Computed values

Within r2SCAN on HSE06 geometries, Tc replacing Zn in wurtzite ZnO (charge +2, spin 1/2, about Cs symmetry, nucleus: Zn with 4 O at 1.91 to 2.19 Å, 3.02 Å from the atom with the most spin) (remark: the ground state is unsure) is found to have a C<sub>Q</sub>(⁶⁷Zn) of 39.7 MHz and a Voronoi atomic spin population ρ of 0.010 electrons. The F-Zn pair (F<sub>O</sub>–Zn<sub>Sn</sub>) in rutile SnO<sub>2</sub> (P4<sub>2</sub>/mnm) (charge 0, spin 1/2, about Cs symmetry, nucleus: Zn with 4 O at 1.97 to 2.08 Å, part of the defect, 2.3 Å from the atom with the most spin) was studied in HSE06, where its C<sub>Q</sub>(⁶⁷Zn) equals 22.6 MHz, its EFG asymmetry parameter η equals 0.26, its Voronoi atomic spin population ρ equals -0.004 electrons, its s contribution to the site's PAW-sphere spin magnetisation equals -0.001 electrons and its site-projected net spin of p character (PAW sphere) equals -0.002 electrons.